CsZrCl3 [P-6m2]
functional: r2SCAN
volume per atom: 29.6 Å3/atom

TlAuF4 [Immm]
functional: r2SCAN
mass per unit volume: 7.87 g/cm3
decomposition energy (negative if stable): 47 meV atom⁻¹
E_coh: 3.06 eV/atom